First-principles data

SnPb3 (P3m1), at 1 GPa / LDA / mean Fermi velocity: 4.444 10⁵ m/s
ZnHgCdTe3 (P3m1, trigonal), +1.6% uniaxial strain along [11-20] / PET-OMAD-S (machine-learned potential) / volume: 32.4 Å³ per atom